Within HSE06 on r2SCAN geometries, a Zn atom (bonded to 5 O; to 4 O without the defect; 3.21 Å from the defect) at interstitial H (charge -1; as a hydroxyl; nearest metals Ga at 2.3 Å, Ga at 2.5 Å, Ga at 2.6 Å, Zn at 3.1 Å and Zn at 3.1 Å) in amorphous Ga-Zn oxide (Ga:Zn = 1:2) (remark: such values missed their lab check; a learned potential made the glass; metals trap two of the electrons, and in HSE06 such forms are almost never as stable as charge +1; the sign means little, as η is near 1) is found to have a quadrupole coupling C_Q of ⁶⁷Zn of -14.1 MHz.